Simulation summary

Crystal & Space group & Functional & Result & measured \\
\hline
Cu$_{2}$GeSe$_{2}$Te & Imm2 & HSE06 & theoretical smallest direct band-gap energy E$_{g}$,dir 0.62 eV; theoretical energy gap including spin-orbit interaction 0.40 eV & - \\
BiO$_{5}$PbV & C2/m & HSE06 & theoretical smallest direct band-gap energy E$_{g}$,dir 3.93 eV; theoretical energy gap including spin-orbit interaction 3.48 eV & - \\
Cs$_{3}$CuS$_{2}$ & R$\bar{3}$c & HSE06 & theoretical smallest direct band-gap energy E$_{g}$,dir 2.95 eV; theoretical energy gap including spin-orbit interaction 2.93 eV & - \\
O$_{8}$Ti$_{3}$Zn$_{2}$ & P6$_{3}$mc & HSE06 & theoretical smallest direct band-gap energy E$_{g}$,dir 4.20 eV; volumetric mass density 4.71 g/cm^3; energy above the convex hull of competing phases 48 meV per atom & ZnTi1.5O4 (alloy, spinel, Fd-3m): density = 4.52 g/cm³ (X-ray density) \\